Computed values

formula  space group  theory  remark  formation energy [eV per atom]  experiment
ScB3N4  P-4m2  DFT-PBEsol  -  -0.95  -
VIr₂Zn  #123  PET-MAD-S 1.6 (machine-learned potential)  -  -0.45  -
Ti₆InBi  #187  DFT-r2SCAN  -  -0.17  -
PtZnGa  #189  DFT-PBEsol  -  -0.48  -
Mg2Cu3Sb  R-3m  DFT-r2SCAN  -  -0.07  -
Ba₂N₂Cl  #15  r²SCAN+D3(BJ)-ATM  -  -1.50  -
Mg₅S₂Te₃  #119  DFT-HSE06  -  -1.22  -
MoCo₂NiAl₂  #107  SevenNet-l3i5 (machine-learned potential)  -  -0.38  -
AuSn  #11  DFT-PBEsol  -  -0.19  AuSn (hexagonal, P63/mmc): formation enthalpy = -30.5 kJ/mol (298 K)
NbFeCoSi  #216  BEEF-vdW  -  -0.39  -
MoWSe₂Te₂  #187  SOGGA  doubtful: it includes the strain energy of another functional's geometry  -0.37  -
Ba₂SiS₂Se₂  #11  SCAN  doubtful: it includes the strain energy of another functional's geometry  -1.81  -
Ba₂Ge₃Si  #187  optPBE-vdW  -  -0.46  -
Hg5S4Se  I4/mmm  DFT-r2SCAN  -  -0.05  -
tetragonal iron hemiboride  -  DFT-PBEsol  -  -0.38  formation enthalpy = -71.13 kJ/mol (298 K)
Cd2GeSiP4  I-4  DFT-HSE06  -  -0.22  -
Nb4AlSnC2  P-6m2  PET-OMAD-S (machine-learned potential)  -  -0.54  -
Ga₂Al₂Te₅Se  #8  rVV10  -  -0.36  -
Ag₃In  #194  DFT (LDA)  doubtful: it includes the strain energy of another functional's geometry  -0.05  -
Ba2NI  R-3m  PET-OMAD-S (machine-learned potential)  -  -1.15  -
KNaMg₂Bi₂  #99  DFT-r2SCAN  -  -0.57  -
ZrW₂B₂  #139  DFT-PBEsol  -  -0.36  -
SrMgS₂O₈  #164  MS-B86bl  -  -2.01  -
Ga₅P₃Sb₂  #160  PET-OMat-S (machine-learned potential)  -  -0.23  -
Ti₅Ru₃  #123  SCAN+rVV10  -  -0.71  -
TiNb₂AlC₂  #194  PET-MAD-S 1.6 (machine-learned potential)  -  -0.80  -
Hf₂N₂Se  #164  WC  doubtful: it includes the strain energy of another functional's geometry  -1.72  -
LiCuGa₂Se₃S  #8  r²SCAN+D3(BJ)-ATM  -  -0.84  -
SrCaCl₄  #65  DFT (LDA)  -  -2.62  -
NaRbBi₂O₄  #5  r²SCAN+D3(BJ)-ATM  doubtful: it includes the strain energy of another functional's geometry  -1.46  -
Fr₂Li₃IBr₄  #8  DFT-r2SCAN  -  -1.86  -
LaScCu2O4  P-3m1  DFT-PBEsol  -  -2.26  -